- monoclinic AlInPAs in Cm, no. 8: GFN1-xTB (tight binding) excess enthalpy over a mechanical mixture of Cm Al$_{2}$PAs and Cm In$_{2}$PAs -253.8 meV/atom